a-InGaZnO (In:Ga:Zn = 1:2:1), O atom (bonded to 2 In and 1 Ga; 2.76 Å from the defect) at interstitial H (charge -1; as H on metal; nearest metals Zn at 1.7 Å, In at 2.0 Å, In at 2.6 Å, Zn at 3.0 Å and Ga at 3.1 Å) by DFT (r2SCAN) (remark: not checked against measurements; a learned potential made the glass; usually not the lowest form at this charge; without the cell's charged background, about 0.2 eV higher per unit of positive charge; with the core hole its sign may differ) => O 1s binding energy shift without final-state effects, relative to the O average in the defect-free film -0.24 eV, O 1s binding energy shift in the initial-state approximation, relative to the same atom without the defect -0.16 eV
corundum (Al₂O₃), C–vacancy defect pair (C_Al–Va_Al), charge +3, spin 5/2, about C1 symmetry, nucleus: Al with 6 O at 1.91 to 1.93 Å, part of the defect, 3.69 Å from the atom with the most spin by DD-PBE0 on HSE06 geometries (remark: the isotropic part lacks core polarization) => ²⁷Al isotropic hyperfine coupling constant -0.26 MHz, ²⁷Al anisotropic hyperfine constant b (A∥ = a + 2b) 0.21 MHz